Computed values

| Crystal | Symmetry | Theory | Modulus of elasticity in shear [GPa] | Young's modulus of elasticity [GPa] |
|---|---|---|---|---|
| Zn8Te7S | P-42m, tetragonal | r2SCAN+rVV10 | 26 | 67 |